First-principles data

| formula | system | theory | remark | initial-state Bader charge of Cl (no core hole) [e] | net Bader charge of the core-ionized chlorine atom, core-hole charge included [e] | increase in the adsorbate's Bader electron population with the core hole (an overestimate of the charge transfer) |
|---|---|---|---|---|---|---|
| clean monoclinic HfO2(001) surface | Cl atom (in Cl3Si; bonded to Si, and to Hf of the surface) of reacted SiCl4 (split into Cl3Si (on Hf and O) and Cl (on Hf)), adsorbed at an areal density of 0.95/nm² | r2SCAN on r2SCAN+rVV10 geometries | the surface is metastable, as it has a lower form; includes a rearrangement of the slab; other products may be lower | -0.72 | 0.01 | 0.16 |
| clean Mo(110) | Cl atom (bonded to Al, and to Mo of the surface) of intact adsorbed AlMeCl2, adsorbed at an areal density of 0.89/nm² | r2SCAN on r2SCAN+rVV10 geometries | at best metastable, as a reacted form is lower | -0.77 | -0.13 | 0.68 |